Simulation summary

## Al7P6Sb (R3m)
DFT (PBEsol) results
volume: 21.5 Å³ per atom

## Mg2Zn3S2Te3 (R3m)
r2SCAN meta-GGA results
m_e*: 0.20 m_e